Within RPBE, monoclinic AgBi₂Te₄ (silver bismuth telluride) (C2/m) (remark: on (100)) is found to have a double layer's capacitance in RPBE of 14.0 μF/cm² and a potential of zero charge in RPBE of 0.49 V.

rhombohedral InSb₂Te₄ (R3̄m) was studied in RPBE (remark: on (0001)), where its double layer's capacitance in RPBE equals 13.3 μF/cm² and its potential of zero charge in RPBE equals -0.28 V.